compound & space group & method & theoretical dE_g/d ln V [eV] & dE_g/dP [meV per GPa] & theoretical direct-gap volume deformation potential a$_{V}$ [eV] \\
\hline
CuLuO$_{3}$ & Pnma, No. 62 & r2SCAN+U & 0.18 & -1.2 & -1.00 \\
Ca$_{2}$Ge$_{7}$O$_{16}$ & P-4b2, No. 117 & DFT (r2SCAN) & -6.83 & 55.1 & -6.62 \\